Computed values

1. NiZnCs2F6 (space group R-3m, rhombohedral): r2SCAN+U in-plane (ab) hole effective mass 4.7 m0, hole effective mass along the c axis 17 m0
2. Rh6CuGa5 (space group Cmmm): r²SCAN average Rh Bader charge -0.60 e, average Cu Bader charge 0.22 e, average Ga Bader charge 0.68 e
3. Ni2CrMo (space group I4/mmm, tetragonal): r²SCAN electric field gradient Vzz at Mo -0.33 ×10²¹ V/m², Mo quadrupolar asymmetry parameter ηQ 0.00, Mo quadrupolar coupling constant CQ (absolute value) 0.177 MHz, highest Mo NQR frequency 0.053 MHz, electric field gradient Vzz at Cr -0.23 ×10²¹ V/m², Cr quadrupolar asymmetry parameter ηQ 0.00
4. AcSr2NaS4 (space group P2/m, monoclinic): r2SCAN+rVV10 hole mass 5° off [101] 0.83 m0, mh* along b 2.1 m0, hole mass 4° off [10−1] 3.0 m0
5. Sr2Pd3GaSn4 (space group P-4m2): r²SCAN first-neighbor distance r(Pd–Sn) 2.65 Å, first-neighbor distance r(Ga–Sn) 2.75 Å, first-neighbor distance r(Sr–Sn) 3.47 Å
6. AlNi4Ce (space group Cmmm, orthorhombic): r²SCAN mean atoms-in-molecules (AIM) basin volume for Ce 18.6 Å³, mean atoms-in-molecules (AIM) basin volume for Ni 14.7 Å³, mean atoms-in-molecules (AIM) basin volume for Al 7.1 Å³
7. Al2PtLa (space group Cmcm, orthorhombic): r²SCAN ρλ figure of merit along the worst transport axis 26.0 ×10⁻¹⁶ Ω m²
8. Na2MnCO7P (space group P21/m, monoclinic): r2SCAN+U first-neighbor distance r(C–O) 1.24 Å, first-neighbor distance r(P–O) 1.53 Å, first-neighbor distance r(Mn–O) 1.93 Å, first-neighbor distance r(Na–O) 2.23 Å
9. UAc2Cs3S6 (space group C2/m, monoclinic): r2SCAN+rVV10 magnitude of ms(U) with SOC 2.48 μB
10. Ga2NbTa (space group Pmc21, orthorhombic): r²SCAN nearest-neighbour Ga–Ga distance 2.46 Å, first-neighbor distance r(Nb–Ga) 2.64 Å, first-neighbor distance r(Ta–Ga) 2.64 Å
11. IrScGe2 (space group Immm, orthorhombic): r²SCAN electronic density of states N(EF) with SO coupling 0.35 per eV per atom
12. Pd4Ca2GeSi3 (space group P-4m2, tetragonal): r²SCAN per-atom electron population of the occupied Si(3p) states 3.0, occupied Si 3p band centre relative to EF -3.35 eV